First-principles data

rev-vdW-DF2 gives the band of the antisymmetric Si-C stretch of CH3 bonded to Si (mixed with the rock of CH3 bonded to Si; one mode per cell) at the reacting site after the step Si-H* + SiMe3(NMe2) → Si-SiMe3* + HNMe2 on H-passivated Si(110) surface with one H bonded to each top-layer Si (simulation cell of 1.3 nm²) (remark: not checked against measurements; the product may have lower forms) an integrated IR absorption intensity per cell, polarised along the surface normal of 0.0 km/mol.